| formula | case | theory | remark | ground-state Bader charge of C [e] | QTAIM charge of C in the presence of the core hole, including the hole's charge [e] | screening electrons gained by the adsorbate with the core hole (Bader count, which overstates charge transfer) | spread of the C 1s initial-state shifts across like atoms (highest minus lowest) [eV] |
|---|---|---|---|---|---|---|---|
| bare Si(100), with buckled dimers (p(2×2)) | C atom (in C2H6Al; bonded to 3 H and Al; one of 2 alike) of reacted AlMe3 (split into C2H6Al (on Si) and CH3 (on Si)), coverage 0.85 per nm² | r²SCAN on r²SCAN+rVV10 geometries | other products may be lower | -0.71 | -1.34 | 0.26 | 0.06 |